crystal, space group, system, theory, remark, energy relative to the P3m1 order [meV/atom]
hexagonal S3SeW2, #187, "ordering with P-6m2 symmetry, 15% of pairs unlike", rev-vdW-DF2, doubtful: it includes the strain energy of another functional's geometry, 2.642